First-principles data

Fe(110) with an adatom, reaction Fe* + 2 HCl(g) + 2 NH3(g) → FeCl2(NH3)2(g) + H2(g) at the added Fe atom (originally bonded to 4 Fe), lateral cell area of 1.44 nm² by RPBE//r2SCAN+rVV10 (remark: not checked against measurements) => overall reaction energy per atom removed -1.69 eV
amorphous In-Ga-Zn oxide (In:Ga:Zn = 1:3:6), O atom (bonded to 2 Ga and 1 Zn; 3.80 Å from the defect) at interstitial H (charge -1; as a hydroxyl; nearest metals Zn at 2.3 Å, Zn at 2.3 Å, Zn at 2.6 Å, Zn at 2.7 Å and In at 2.8 Å) by r²SCAN (remark: such values missed their lab check; a learned potential made the glass; metals trap two of the electrons, and in HSE06 such forms are almost never as stable as charge +1) => quadrupole coupling C_Q of ¹⁷O 5.23 MHz, field-gradient asymmetry η 0.72
wurtzite AlN (space group P63mc), Si on Al's site next to a vacancy of Al, net spin 3 μB at charge +1 and 2 μB at charge 0 by r2SCAN + one-dimensional multiphonon theory with HSE06 coupling (remark: the spin is unsure; such values missed their lab check badly, and real capture can be far faster) => direct multiphonon capture cross-section at 300 K (hole capture at charge 0) 3.3e-16 cm²
Pt(001)/P4mm-BaTiO3(001)/Pt(001) junction in short circuit, 17 cation planes thick, ending in BaO, fcc Pt strained to fit the film, abrupt single-domain model, with Ca in place of all the outermost cations at its top interface, polarized away from the top interface, reached by spontaneous reversal from the opposite polarity, planes counted from the interface that the polarization points away from by r2SCAN+rVV10 (remark: not checked against measurements) => mean cation Bader charge in cation plane 1 1.56 e, mean cation Bader charge in cation plane 2 2.29 e, mean cation Bader charge in cation plane 3 1.56 e, mean cation Bader charge in cation plane 4 2.28 e, mean cation Bader charge in cation plane 5 1.56 e, mean cation Bader charge in cation plane 6 2.28 e
TaB2 (tantalum diboride) (space group P6/mmm), interstitial manganese diffusion by optB86b-vdW on r2SCAN geometries (remark: not checked against measurements) => migration barrier (within the (001) plane) 2.52 eV, migration barrier (in all three dimensions) 3.13 eV, solution energy at the highest saddle (against bulk Mn) 7.52 eV, energy of the true interstitial above the lowest form, where it takes a host atom's site 2.35 eV, migration barrier as a true interstitial, never resting on a host atom's site 0.17 eV
Sc-doped Nb(110) (one substitutional dopant, site 4.6 Å below the surface) by r2SCAN+rVV10 on rescaled rev-vdW-DF2 geometries (remark: the same calculation in rev-vdW-DF2 missed its lab check on pure metals) => substitution energy (Sc taken from solid Sc, Nb returned to solid Nb) 0.67 eV
H interstitial in an amorphous Ga-Zn mixed oxide (Ga:Zn = 1:1 by moles of metal), per-site values, averaged by DD-PBE0 + transition-state theory with r2SCAN prefactors (remark: a learned potential made the glass; not checked against measurements; in r2SCAN it would probably ionise first at some sites; a larger cell would probably lower r2SCAN's barrier at some sites) => log10 of the lowest-barrier hop's rate per second (charge -1, from H on metal to a hydroxyl, at 250 °C) -0.1
splitting of surface-bound SiH2Cl2 into surface-bound SiH2Cl and Cl on the Ni/Si-terminated (111) face of NiSi already carrying 2.6 PF3 adsorbates per square nanometer, simulation cell of 1.16 nm² in the surface plane by harmonic transition-state theory on rev-vdW-DF2 (remark: this method missed its lab check on clean surfaces' barriers; the saddle is mainly another motion than the bond's breaking) => log10 of the forward rate constant in s⁻¹ (200 °C) 6.0, log10 of the forward rate constant in s⁻¹ (300 °C) 7.1, log10 of the forward rate constant in s⁻¹ (400 °C) 7.8, log10 of the backward rate constant in s⁻¹ (300 °C, per site at unit coverages) -4.7, log10 of the reaction probability per collision from the gas (300 °C, if the layer doesn't block it) -6.3